Simulation summary

r2SCAN gives the (110) surface of HgGaAlO4 (Imma) (remark: on (110), nearest to Ga and O) an activation energy for H₂O* dissociation (this run's DFT functional) of 0.12 eV and a saddle-point energy for dissociating H₂O with the trial's exchange-correlation functional of -0.71 eV.